Computed values

uncovered (110) face of molybdenum, N atom (in C6H18HfN3; bonded to 2 C and Hf) of the adsorbed product of the step Hf(NMe2)4 → Hf(NMe2)3* + NMe2*, coverage 0.89 per nm² | r2SCAN on r2SCAN+rVV10 geometries (remark: the product may have lower forms) | Bader charge of N (ground state): -1.30 e
wurtzite AlN (P6₃mc, no. 186), Mg–H defect pair (Mg(Al)–Hᵢ), charge 0, atom: N with 3 Al at 1.84 to 1.85 Å and 1 Mg at 2.01 Å, 2.0 Å from the defect | r2SCAN | Bader charge of N (ground state): -2.37 e | change in the Bader charge of N (from the perfect crystal): 0.03 e